Q: What does rev-vdW-DF2 give for MoBr₄* on B-precovered Mo(110), 23.2 B nm⁻² (slab cell with a surface area of 1.12 nm²) (remark: this method missed its lab check on clean surfaces; an adsorbed state may be short-lived; it may split as it lands; it binds differently on the clean surface)?
A: The coverage-induced change in adsorption energy from the clean surface (positive if weaker) is 5.69 eV.

Task: estimate the optB88-vdW//rev-vdW-DF2 result for H2 adsorbed on Ru(0001) precovered with 1.3 chd per nm² (1.59 nm² cell, chd: 1,3-cyclohexadiene) (remark: the same calculation in rev-vdW-DF2 missed its lab check on clean surfaces; it may split as it lands; the search may have missed a lower arrangement of the layer; the clean surface's cell may differ in width).
Answer: coverage-induced change in adsorption energy from the clean surface (positive if weaker) 0.07 eV

Task: estimate the r2SCAN+rVV10//rev-vdW-DF2 result for COOH/Ir(111) (methylcyclopentadienyl precoverage 1.9 nm⁻²) (slab cell with a surface area of 1.61 nm²) (remark: the same calculation in rev-vdW-DF2 missed its lab check on clean surfaces; the clean surface's cell may differ in width).
Answer: coverage-induced change in adsorption energy from the clean surface (positive if weaker) -0.05 eV

Task: estimate the rev-vdW-DF2 result for HCOOH adsorbed on CH₂CHCH₂-precovered Rh(111) with 3.0 CH₂CHCH₂ per nm² (slab cell with a surface area of 1.01 nm²) (remark: this method missed its lab check on clean surfaces; an adsorbed state may be short-lived).
Answer: coverage-induced change in adsorption energy from the clean surface (positive if weaker) 0.21 eV